Simulation summary

rev-vdW-DF2 predicts that Al(CH3)2(ads) → Al(CH3)(ads) + CH3(ads) on Ni2Al3(10-11) with Al termination has an Al-C bond length in the transition state (breaking bond) of 2.41 angstrom, a magnitude of the imaginary frequency at the transition state in the rigid-slab approximation of 22 1/cm, a Q_ads^TS (Bader, net) of -0.49 e and a ZPE(TS) − ZPE(reactant state) of -0.01 eV.
r2SCAN on HSE06 geometries predicts that La on Al's site next to interstitial Cu in α-Al2O3 (space group R-3c) (charge +3, spin 1, about C1 symmetry, nucleus: Cu with 6 O at 1.87 to 1.93 Å and 1 Al at 2.27 Å, part of the defect and with the most spin) (remark: transition-metal guests' couplings missed their lab check; the orbital term is left out, and may be large) has a ⁶³Cu anisotropic hyperfine constant b (A∥ = a + 2b) of -8.87 MHz.